hexagonal-diamond Ge, neutral Cu at an interstitial site, periodic cell with 48 atoms by GGA-PBEsol → largest shift of a host atom 0.036 Å